orthorhombic C3 Nb1 Ta2 (No. 65) was studied in SCAN (remark: doubtful: it includes the strain energy of another functional's geometry), where its ΔE vs. Cmcm order equals 0.921 meV per atom. monoclinic Ag1 C1 N1 O1 (No. 8) was studied in DFT (LDA) (remark: doubtful: it includes the strain energy of another functional's geometry), where its ΔE vs. Cmcm order equals 23.96 meV per atom.